Simulation summary

With rev-vdW-DF2, we obtain for the band of the bend of OH bonded to In and Si (one mode per cell) at the reacting site before the step In-O-H* + HfCl4 → In-O-HfCl3* + HCl (earlier: InMe3 binds at O-H and loses Me as CH4, then H2O replaces the grafted group's Me with OH, releasing CH4 (twice)) on Q³ α-cristobalite SiO₂(101) surface (4.9 SiOH nm⁻²) (1.6 nm² cell) (remark: not checked against measurements) an out-of-plane IR intensity per cell of 100 km/mol.

With CCSD(T)//ωB97X-D3(BJ), we obtain for Cl-atom loss on electron ionization of gaseous TaFCl₄ (products: TaFCl₃⁺ + Cl + 2 e⁻) (remark: not checked against measurements) a thermochemical reaction threshold ΔE(0 K) of 11.04 eV.

Calculations on antimony replacing gallium in GaP (net spin 1 μB at charge +1 and 0 μB at charge 0) with HSE06 yield a total mass-weighted distortion ΔQ (+1/0) of 4.87 amu^½ Å and a peak atomic displacement for the +1/0 charge-state pair of 0.32 angstrom.

Calculations on interstitial hafnium atom at a 90° Shockley partial dislocation in Si (space group Fd3̄m, #227) (Burgers vector 1/6⟨112⟩, line along ⟨110⟩, glide plane (111), core structure: glide set, with the double-period reconstruction, one defect per 15.4 Å of line) with HSE06 on r2SCAN geometries (remark: not checked against measurements) yield a +1/0 charge-state transition energy in the bulk crystal, away from the dislocation, referenced to the bulk valence band edge of 0.95 eV and a 0/-1 charge-state transition energy in the bulk crystal, away from the dislocation, referenced to the bulk valence band edge of 1.10 eV.

Calculations on oxygen-assisted abstraction Mo(CH₂CHCH₂)₄* + O* → Mo(CH₂CHCH₂)₃(CH₂CHCH)* + OH* on Mo(110) precovered with 9.1 O per nm² (1.75 nm² cell) with harmonic transition-state theory on RPBE//rev-vdW-DF2 (remark: may be too fast, as any rise to the separated fragments isn't counted) yield a 200 °C forward rate constant per site at unit coverages, log10(k/s⁻¹) of -5.7, a 300 °C forward rate constant per site at unit coverages, log10(k/s⁻¹) of -2.4 and a 400 °C forward rate constant per site at unit coverages, log10(k/s⁻¹) of 0.0.

With r2SCAN+rVV10, we obtain for the reaction Ge-S + HBr → Ge-Br + H-S of one molecule with one Ge-S bond in amorphous GeS2 (at one 2.27 Å bond picked as typical, with the attacked Ge bonded to 4 S, and the leaving S to 2 Ge at an angle of 82° to the bond) (remark: not checked against measurements; a learned potential made the glass) a pre-reactive complex energy relative to the separated reactants (free molecule and empty glass) of -0.34 eV.

With RPBE on r2SCAN geometries, we obtain for vacancy-assisted yttrium migration in Al₃Ti (space group I4/mmm, #139) (on Al's site, paired with a vacancy of Al) (remark: not checked against measurements; activation energies built on it missed their lab check) a barrier to migration parallel to the (001) plane of 1.47 eV, an E_m (3D), upper bound of 2.07 eV and a highest saddle-point energy for solute jumps, relative to the most stable solute–vacancy pair of 1.47 eV.

Calculations on a free-standing (101) slab of polar orthorhombic (Pca21) Hf₀.₅Zr₀.₅O₂ with 8 cation layers (polar axis c, Hf and Zr in alternate planes, with 2 × (OH⁻ added on the positive face and H⁺ added on the negative face) per 37 Å² cell) with PBEsol on r2SCAN+rVV10 geometries (remark: not checked against measurements; includes the effect of the field from its faces' net charge; the bare film is only metastable; it may have no barrier to the lower form; only metastable) yield an energy of reaction of the pristine film with H₂O, per charge pair formed on its faces (negative if exothermic) of -1.756 eV.

Calculations on the reaction AlCpI2* → AlCpI* + I* on Al-terminated NiAl(100) with harmonic transition-state theory on rev-vdW-DF2 (remark: this method missed its lab check on barriers; an adsorbate's ring lies on the surface, and has nearly left its metal) yield a base-10 logarithm of the forward reaction rate constant in s⁻¹ at 200 °C of 11.5, a base-10 logarithm of the forward reaction rate constant in s⁻¹ at 300 °C of 11.6, a base-10 logarithm of the forward reaction rate constant in s⁻¹ at 400 °C of 11.8 and a 300 °C reverse rate constant per site at unit coverages, log10(k/s⁻¹) of 7.6.

Calculations on (Mg, Ta)-codoped w-AlN with Mg on 25% and Ta on 12.5% of cation sites ((0001) film at -3% biaxial strain, one quasi-random Al30Mg12Ta6N48 cell, uniform polarization reversal through the layered hexagonal structure) with r2SCAN+rVV10 yield a V‡ per cation site of 19.65 Å³, an axial ratio c/a of the saddle-point configuration of 1.492 and a calculated band gap (at the transition state) of 1.01 eV.

Calculations on Br bound to the Si vacancy in RhSi (space group Pnma, #62) (Br next to 6 Rh and 4 Si) with RPBE on rescaled r2SCAN geometries (remark: not checked against measurements; the lowest interstitial has a host atom off its site, which may take a high barrier to reach; the small cell strains the interstitial, raising its energy) yield a vacancy trapping energy of interstitial bromine neglecting zero-point energy (positive when trapping is favorable) of 4.87 eV and a zero-point-corrected vacancy binding energy E_bind of interstitial Br (ZPE from r2SCAN, positive when binding is favorable) of 4.87 eV.

Calculations on a Ga atom (with a share of the trapped electrons; neighbours O at 1.88, 1.91 and 1.95 Å; nearest metal In at 2.65 Å; 1.81 Å from the defect) at an O vacancy (charge 0; the missing O was bonded to 1 In and 2 Ga; nearest metals In at 1.3 Å, Ga at 1.8 Å, Ga at 2.4 Å, In at 3.3 Å and Zn at 3.5 Å) in amorphous phase of In-Ga-Zn-O with 2:3:1 cation stoichiometry with r²SCAN (remark: not checked against measurements; a learned potential made the glass; with the core hole its sign may differ) yield an initial-state Ga 1s core-level binding energy shift relative to the Ga average in the defect-free film of 0.11 eV and an initial-state gallium 1s core-electron binding energy minus that of the same atom without the defect of 0.15 eV.